Computed values

* Bi on Ti's site in amorphous TiSi, mean over sites: r2SCAN meta-GGA (remark: not checked against measurements; a learned potential made the glass) substitution energy (against bulk Bi and bulk Ti) 3.04 eV
* Pt atom occupying an Ti site in amorphous Ti47N33O20, site average: r2SCAN meta-GGA (remark: not checked against measurements; a learned potential made the glass) substitution energy (against bulk Pt and bulk Ti) 3.65 eV
* Rh_Si in IrSi(011) (Si termination, depth 1.5 Å), lattice parameters b < a < c: r2SCAN+rVV10 on rescaled rev-vdW-DF2 geometries (remark: the same calculation in rev-vdW-DF2 missed its lab check on pure metals; a whole plane shifted sideways, so it may depend on the slab's size) substitution energy (Rh taken from solid Rh, Si returned to solid Si) 2.74 eV
* Pd_Al defect 4.1 Å beneath the Al/Co-terminated (110) surface of CoAl: RPBE on rescaled rev-vdW-DF2 geometries (remark: the same calculation in rev-vdW-DF2 missed its lab check on pure metals) substitution energy (Pd taken from solid Pd, Al returned to solid Al) 2.03 eV
* Re atom occupying an Ru site in amorphous Ru72B28, site average: r2SCAN meta-GGA (remark: not checked against measurements; a learned potential made the glass) substitution energy (against bulk Re and bulk Ru) -0.13 eV
* single Ta dopant replacing a host atom 2.3 Å under the Ru(10-11) surface: r2SCAN+rVV10 on rescaled rev-vdW-DF2 geometries (remark: the same calculation in rev-vdW-DF2 missed its lab check on pure metals) substitution energy (Ta taken from solid Ta, Ru returned to solid Ru) -1.09 eV, segregation energy (from the like site 4.4 Å deep, negative if this site is favored) -0.30 eV
* Ag_Si defect 3.4 Å beneath the Si/Ti-terminated (210) surface of TiSi, b shortest, a longest axis (b < c < a): BEEF-vdW on rescaled rev-vdW-DF2 geometries (remark: the same calculation in rev-vdW-DF2 missed its lab check on pure metals) substitution energy (Ag taken from solid Ag, Si returned to solid Si) 2.86 eV, segregation energy (from the like site 5.0 Å deep, negative if this site is favored) 0.13 eV
* Br_Si defect 4.6 Å beneath the Si/Ti-terminated (131) surface of C54 TiSi2, unit cell with a < b < c: rev-vdW-DF2 (remark: this method missed its lab check on pure metals) substitution energy (Br taken from gaseous HBr minus ½ H2, Si returned to solid Si) 1.63 eV
* Hf_Ni in FM Ni(111) (site depth 4.0 Å): BEEF-vdW on rescaled rev-vdW-DF2 geometries (remark: the same calculation in rev-vdW-DF2 missed its lab check on pure metals) substitution energy (Hf taken from solid Hf, Ni returned to ferromagnetic solid Ni) -1.15 eV
* one Nb atom replacing one Al atom 4.7 Å under the Al-terminated (001) face of theta-phase CuAl2: r2SCAN+rVV10 on rescaled rev-vdW-DF2 geometries (remark: the same calculation in rev-vdW-DF2 missed its lab check on pure metals) substitution energy (Nb taken from solid Nb, Al returned to solid Al) 0.11 eV
* Ti_Mo in MoSi2(110) (tetragonal, Mo/Si termination, site depth 2.3 Å): BEEF-vdW on rescaled rev-vdW-DF2 geometries (remark: the same calculation in rev-vdW-DF2 missed its lab check on pure metals) substitution energy (Ti taken from solid Ti, Mo returned to solid Mo) 0.30 eV, segregation energy (from the like site 4.6 Å deep, negative if this site is favored) -0.06 eV
* one H atom filling a single W vacancy 5.1 Å beneath the Si-terminated (112) facet of tetragonal-phase WSi2, H sitting off-center within the vacancy, E_f of the vacancy included: rev-vdW-DF2 (remark: this method missed its lab check on pure metals) substitution energy (H taken from gaseous ½ H2, W returned to solid W) 3.28 eV
* Sb_Si defect 2.6 Å beneath the Si/Ti-terminated (0001) surface of Ti5Si3: rev-vdW-DF2 (remark: this method missed its lab check on pure metals) substitution energy (Sb taken from gaseous SbH3 minus 3/2 H2, Si returned to solid Si) -0.50 eV, segregation energy (from the like site 5.1 Å deep, negative if this site is favored) -0.03 eV
* molybdenum replacing one ruthenium atom in the topmost atomic plane of the aluminum/ruthenium-terminated (110) surface of RuAl: rev-vdW-DF2 (remark: this method missed its lab check on pure metals) substitution energy (Mo taken from solid Mo, Ru returned to solid Ru) 0.63 eV, segregation energy (from the like site 4.2 Å deep, negative if this site is favored) -0.46 eV
* Y atom occupying an Ta site in amorphous TaB2, site average: r2SCAN meta-GGA (remark: not checked against measurements; a learned potential made the glass) substitution energy (against bulk Y and bulk Ta) 0.47 eV
* Ag atom occupying an Ni site in amorphous Ni50Ta50, site average: PBEsol on r2SCAN geometries (remark: not checked against measurements; a learned potential made the glass; only 2 sites gave a value) substitution energy (against bulk Ag and bulk Ni) 1.67 eV